Computed values

transition-state theory on ωB97M-V//r²SCAN+rVV10 run on a-SiO2 (4.1 OH/nm²), reaction O-H* + Hf(NMe2)4 → O-Hf(NMe2)3* + HNMe2 (Hf(NMe2)4 = tetrakis(dimethylamido)hafnium) at a full inhibitor layer of butyltrihydroxysilane (bound by Si(nBu)(OH)3 + H* → SiC4H11O2* + H2O; 2.8 per nm²), 1.45 nm² slab cell, gas phase at 10 Pa (remark: not checked against measurements; an unconfirmed saddle; one patch of a glass that a learned potential made; the slab has a lower form; with estimated vibrations) finished: log10 of the rate constant of the reaction from the adsorbed state in s⁻¹ (250 °C) = 2.6
transition-state theory on ωB97M-V//r²SCAN+rVV10 run on amorphous Si3N4 with 4.3 NH2 and 4.3 NH per nm², reaction Ru(tmm)(CO)3 → Ru(tmm)(CO)2* + CO (Ru(tmm)(CO)3 = tricarbonyl(trimethylenemethane)ruthenium) at a full inhibitor layer of benzoic acid (bound by PhCOOH + NH2* → C7H5O2* + NH3; 4.3 per nm²), 1.16 nm² cell, gas at 10 Pa (remark: not checked against measurements; from a constrained structure, not a true saddle; its edge-sharing tetrahedra may be unusually reactive; one patch of a glass that a learned potential made; the slab has a lower form; with estimated vibrations) finished: log10 of the rate constant of the reaction from the adsorbed state in s⁻¹ (250 °C) = -35.7